DFT results

Crystal  Space group  Case  Functional  Result
Heusler HfNi2Al  -  Ga incorporated on the Hf sublattice, 1 out of 8  DFT (r2SCAN)  substitution energy 1.04 eV
Ca2Pd6As3  P-62m  -  DFT (r2SCAN)  average volume per atom 18.5 Å3/atom
Mn2AlSi(1 1 0) surface  P4/mmm  thickness t = 4.1 Å  HISS  work function Φ 4.42 eV
CoSn2  I4/mcm  Al substituting for Co, 1 in 8  DFT (PBEsol)  substitution energy 0.76 eV